Al₃Ag₂Co [#156], -3% uniaxial strain along [1-100], other dimensions held
functional: GGA-PBE
average distance from each atom to its closest neighbor: 2.604 Å
minimum first-shell coordination distance d_min of Al: 2.419 Å
distance from Al to its farthest first-shell neighbor: 2.886 Å